Computed values

When the reaction Al(CH3CN)* + 3 F* → Al vacancy + AlF3(CH3CN)(g) at a top Al atom (originally bonded to 3 F and 3 O) on fluorinated α-Al2O3(0001) with 10.2 F/nm² (rebuilt surface, 1.37 nm² simulation cell) is calculated with r2SCAN+rVV10 (remark: not checked against measurements; the surface has many rebuilt forms, and lower ones may exist), the E_des(etch product) is 5.37 eV.
When the reaction ZrBr3* + F* → Zr vacancy + ZrFBr3(g) at a top Zr atom (originally bonded to 6 F) on amorphous ZrF4 (a-ZrF4) (1.39 nm^2 surface supercell) is calculated with r2SCAN+rVV10 (remark: not checked against measurements; a state may be metastable; one site of one small amorphous model), the E_des(etch product) is 1.75 eV.
When the reaction Al(SCH3)2* + F* → Al vacancy + AlF(SCH3)2(g) at a top Al atom (originally bonded to 6 F) on α-AlF3(01-12) at its sixfold-coordinated site (1.92 nm^2 surface supercell) is calculated with r2SCAN+rVV10 (remark: not checked against measurements), the E_des(etch product) is 5.74 eV.
We ran r2SCAN+rVV10 on the reaction YCl3(THF)* + 3 H* (on O) → Y vacancy holding 3 H + YCl3(THF)(g) at a top Y atom (originally bonded to 5 O) on bare bixbyite-type Y2O3(111) (1.94 nm^2 surface supercell) (remark: not checked against measurements; a state may be metastable) and found that its E_des(etch product) is 6.64 eV.
We ran rev-vdW-DF2//r2SCAN+rVV10 on the reaction Sn(OiPr)4* → Sn vacancy + Sn(OiPr)4(g) at a top Sn atom (originally bonded to 5 O and 1 F) on fluorinated (110) face of rutile-phase SnO2 carrying 9.3 fluorine atoms per square nanometer (1.29 nm^2 surface supercell) (remark: not checked against measurements; a state may be metastable; crowded by its periodic images; sensitive to the slab's thickness) and found that its E_des(etch product) is 2.48 eV.
When the reaction InCl3(CO)2* + 3 H* (on O) → In vacancy holding 3 H + InCl3(CO)2(g) at a top In atom (originally bonded to 5 O) on bare bixbyite-type In2O3(111) (1.78 nm^2 surface supercell) is calculated with r2SCAN+rVV10 (remark: not checked against measurements; a state may be metastable), the E_des(etch product) is 2.94 eV.
When the reaction Ca(CO)* + 2 F* → Ca vacancy + CaF2(CO)(g) at a top Ca atom (originally bonded to 7 F) on CaF2(111) (1.52 nm² cell) is calculated with ωB97M-V//r2SCAN+rVV10 (remark: not checked against measurements), the E_des(etch product) is 6.56 eV.
When the reaction Hf(acac)3* + F* → Hf vacancy + HfF(acac)3(g) at a top Hf atom (originally bonded to 6 F) on HfF4(-111) surface (1.78 nm^2 surface supercell) is calculated with ωB97M-V//r2SCAN+rVV10 (remark: not checked against measurements; a state may be metastable), the E_des(etch product) is 3.53 eV.
We ran RPBE//r2SCAN+rVV10 on the reaction Hf(HCOO)* + 3 F* → Hf vacancy + HfF3(HCOO)(g) at a top Hf atom (originally bonded to 6 F) on amorphous HfOF2 (a-HfOF2) (1.39 nm^2 surface supercell) (remark: not checked against measurements; one site of one small amorphous model) and found that its E_des(etch product) is 0.84 eV.